When the (011) surface of LaP7 in P21/c (ending in half a plane of P over 2 P and LaP2, from the bulk band edges) is calculated with r2SCAN meta-GGA, the electron affinity is 4.41 eV.
When a (110)-oriented surface of tetragonal Ba3SrTi4O12 in I4mm, no. 107 (outermost layer a half-occupied layer of O, subsurface BaSrTi2O2, from the bulk band edges) is calculated with r2SCAN meta-GGA, the electron affinity is 3.91 eV.
When a (011)-oriented surface of triclinic LaNiO2(O2) in P-1, no. 2 (outermost layer O, subsurface O, from the bulk band edges) is calculated with r²SCAN+U, the electron affinity is 5.38 eV.
We ran HSE06 hybrid DFT on a (010)-oriented surface of monoclinic Na2Cu2ZrS4 in C2/m, no. 12 (outermost layer Na2Cu2ZrS4, subsurface Na2Cu2ZrS4, from the bulk band edges) and found that its electron affinity is 3.46 eV.
When a (100)-oriented surface of γ-CoV2O6 (outermost layer 2 O, subsurface O, 2 V and 2 O, from the bulk band edges) is calculated with r²SCAN+U, the electron affinity is 6.35 eV.
We ran HSE06 hybrid DFT on a (010)-oriented surface of triclinic Pb2HgCrO6 in P-1, no. 2 (outermost layer O, subsurface O and CrO, from the bulk band edges) and found that its electron affinity is 4.07 eV.
When the (10-10) surface of Sc2AlF9 in P-3m1 (ending in half a plane of F over F, from the bulk band edges) is calculated with r2SCAN meta-GGA, the electron affinity is 3.50 eV.
When the (10-1) surface of Ba4Cu2O7 in P21/c (ending in Ba over O, O and CuO, from the bulk band edges) is calculated with HSE06 hybrid DFT, the electron affinity is 2.07 eV.